Computed values

| compound | system | functional | remark | transition-state Bader charge of the reacting Ti atom [e] | transition-state Bader charge of the reacting Mo atom [e] | transition-state Bader charge of the reacting Cl atom [e] |
|---|---|---|---|---|---|---|
| clean (100) surface of TiN | reaction MoOCl4 → MoOCl3* + Cl* at a full inhibitor layer of pyridine (bound by pyridine → C5H4N* + ½ H2; 4.5 per nm²), 1.78 nm² cell | r²SCAN+rVV10 | its electronic state is in doubt | 1.94 | 2.08 | -0.72 |